Calculations on C10H16Cl2N4 in C2/c, no. 15 with r2SCAN+rVV10 yield an electron effective mass m* of 6.70 m_0. Calculations on MnBPO4(OH)2 in P3221, no. 154 with r2SCAN+U shifted to the HSE06 gap yield a RI (long-wavelength limit) of 1.61, a high-frequency dielectric constant ε∞ of 2.60, a refractive index at 589 nm of 1.63, a zero-frequency electronic birefringence Δn(0) of 0.017, a Δn at 589 nm of 0.017 and an Abbe number of 78. Calculations on Cs2UAs2O9 in Pmmn with DFT-r2SCAN yield a closest As–O contact distance of 1.63 angstrom, a closest U–O contact distance of 1.79 angstrom and a closest Cs–O contact distance of 3.06 angstrom. Calculations on NdScSb in I4/mmm, no. 139 with r2SCAN+rVV10 yield a magnitude of CQ(Sb) of 5.06 MHz and a highest zero-field quadrupole resonance frequency of the Sb nuclei of 1.52 MHz. With DFT-r2SCAN, we obtain for Ti2Fe12P7 in P-6 a formation energy from the elements of -0.48 eV per atom. With DFT-r2SCAN, we obtain for La3RuZn in P-1 an elastic constant C24 of 3.1 GPa, an elastic constant C25 of 3.0 GPa, an elastic constant C26 of 9.4 GPa, an elastic constant C34 of 1.5 GPa, an elastic constant C35 of 2.3 GPa and an elastic constant C36 of 4.1 GPa. Calculations on SrSeO4 in Cmce, no. 64 with r2SCAN with spin–orbit coupling yield a VB spin splitting of 0.00 meV, a valence-band spin-splitting strength αv of 0.00 eV Å, a conduction band spin-splitting energy of 0.00 meV and a spin-splitting parameter α of the conduction band of 0.00 eV Å. With DFT-r2SCAN, we obtain for YAu2Zn9 in I41/amd a reflection dip wavelength λ_dip of 480 nm and a reflectance at the local minimum of the reflection spectrum of 62 %. With r2SCAN shifted to the HSE06 gap, we obtain for RaSc2F8 in C2/m, no. 12 a RI (long-wavelength limit) of 1.60, a high-frequency dielectric constant ε∞ of 2.56, a refractive index at 589 nm of 1.61, a zero-frequency electronic birefringence Δn(0) of 0.019, a Δn at 589 nm of 0.020 and an Abbe number of 82. With DFT-r2SCAN, we obtain for Sr5Ge4 in Pnma, no. 62 a Ge 4s orbital occupancy per atom of 1.6, a normalized first moment of the occupied Ge 4s projected density of states about EF of -7.67 eV, a Ge 4p orbital occupancy per atom of 3.8 and a normalized first moment of the occupied Ge 4p projected density of states about EF of -1.41 eV. With r2SCAN+U+rVV10, we obtain for HgNpVI6 in P312, no. 149 an energy above hull (E_hull) of 135 meV/atom and a theoretical density of 5.20 g cm⁻³. With DFT-r2SCAN, we obtain for Zn2MnSe3 in Cc, no. 9 an effective electron mass m*e (∥ [101]) of 0.22 m_0, an effective electron mass m*e (∥ [10−1]) of 0.23 m_0 and a conduction-band effective mass along b of 0.24 m_0.